Calculated properties

DFT (r2SCAN) run on In3GaH12 [R-3m] finished: elastic constant C13 = 10.71 GPa, elastic constant C33 = 68.94 GPa, elastic constant C44 = 21.70 GPa, Poisson's ratio (Hill average) = 0.182, longitudinal speed of sound in a polycrystal = 4.678 km/s, transverse speed of sound in a polycrystal = 2.916 km/s